DFT results

Task: estimate the transition-state theory on rev-vdW-DF2//r2SCAN+rVV10 result for the reaction [CHO2]* + Ru(tmm)(CO)3 → [CHO2]Ru(tmm)(CO)2* + CO (Ru(tmm)(CO)3 = tricarbonyl(trimethylenemethane)ruthenium) at a full inhibitor layer of HCOOH (bound by HCOOH + OH* → CHO2* + H2O; 1.4 per nm²), less one molecule per cell, on methylated amorphous SiO2 with 2.8 Si-CH3/nm² and 1.4 OH/nm² (model of SiOCH) (1.45 nm² cell, gas at 10 Pa) (remark: not checked against measurements; from a constrained structure, not a true saddle; one patch of a glass that a learned potential made; the slab may have a lower form; with estimated vibrations).
Answer: log10 of the rate constant of the reaction from the adsorbed state in s⁻¹ (250 °C) -5.0

Q: What does HSE06 on r2SCAN geometries give for an O atom (bonded to 3 In and 1 Ga; 3.04 Å from the defect) (the higher in coupling of 2 such) at an O vacancy holding one H (charge +1; as H on metal; the missing O was bonded to 2 Ga and 1 Zn; nearest metals Ga at 1.8 Å, Ga at 2.1 Å, Zn at 2.7 Å, In at 3.6 Å and In at 3.9 Å) in low-density amorphous InGaZnO4 (5.24 g/cm³) (remark: such values missed their lab check; a learned potential made the glass)?
A: The quadrupole coupling C_Q of ¹⁷O is 2.73 MHz.

Task: estimate the r2SCAN+rVV10 result for an unsupported (110) nanosheet comprising 8 cationic layers of orthorhombic Pca21-HfO2 (polar axis c, 1×2 cell, bare) (remark: not checked against measurements).
Answer: spacing between cation layers 1 and 2 (counted from the surface, mean of both faces) 1.296 Å, spacing between cation layers 2 and 3 (counted from the surface, mean of both faces) 2.209 Å, spacing between cation layers 3 and 4 (counted from the surface, mean of both faces) 1.483 Å and spacing between cation layers 4 and 5 (counted from the surface, mean of both faces) 2.116 Å

Q: What does LAK + a wind-force scattering model give for the hop of a host Cu atom into an adjacent Cu vacancy in Cu3Al (Pmmn, No. 59) (2.56 Å jump with fractional vector 0, 0.5, 0, from the 4e Cu site to an equivalent one, with the a axis shorter than b) (remark: the same calculation in r2SCAN missed its lab check)?
A: The electron-wind coefficient K, the wind's effective charge times the resistivity (negative if pushed along the electron flow) (current along the jump) is -122 μΩ cm.

Q: What does DFT (PBEsol) give for an adsorbed Cu 2-mer on O-modified Ru(0001) (2×2 adlayer, θ = 1/4, hcp threefold sites) (lowest form found, unreacted with the surface) (remark: the same calculation in r2SCAN+rVV10 missed its lab check)?
A: The binding energy per atom against isolated adatoms (positive if bound) is 0.13 eV, the energy to detach one atom as an isolated adatom is 0.27 eV, the energy per atom relative to the bulk metal is 0.79 eV and the binding energy per atom against free atoms (positive if bound) is 3.29 eV.

Q: What does r2SCAN on r2SCAN+rVV10 geometries give for a C atom (bonded to H and 2 N) of intact adsorbed imidazole on Si(100)-(2×1) with two Cl atoms per dimer, one at each end (coverage 0.85 per nm²) (remark: a bond of the surface opens)?
A: The Bader charge of C (ground state) is 1.13 e.